Computed values

- bare W(110), reaction Zr(NMe2)4 → C8H23N4Zr* + H* (by C-H scission; Zr(NMe2)4 = tetrakis(dimethylamido)zirconium) at a full inhibitor layer of bis(dimethylamino)dimethylsilane (bound by SiMe2(NMe2)2 → SiC4H12N* + C2H6N*; 1.3 per nm²), less one molecule per cell,, 1.48 nm² cell, gas at 10 Pa: transition-state theory on rev-vdW-DF2//r²SCAN+rVV10 (remark: not checked against measurements; its electronic state is in doubt; with estimated vibrations) log10 of the net rate per site in s⁻¹, ignoring competing reactions (150 °C) 4.2, log10 of the net rate per site in s⁻¹, ignoring competing reactions (250 °C) 4.1, log10 of the net rate per site in s⁻¹, ignoring competing reactions (350 °C) 4.1